Computed values

We ran HSE on Ge on the Al site in Cr4AlB6 (space group Cmmm) (1 out of 4) (remark: doubtful: it includes the strain energy of another functional's geometry) and found that its substitution energy is 1.80 eV. We ran WC on Lu on the Ba site in double perovskite barium indium tantalate (1 out of 8) (remark: doubtful: it includes the strain energy of another functional's geometry) and found that its substitution energy is 2.45 eV. We ran r²SCAN on Al on the Zn site (next to 1 Ge and 4 Zn) in Sr2Zn5Ge3 (space group Cmm2) (1 out of 15) (remark: doubtful) and found that its substitution energy is -0.02 eV. We ran HSE on Cd substituting for Zn in Mg3PtPd2Zn3 (space group P-62m) (1 in 9) and found that its substitution energy is 0.12 eV.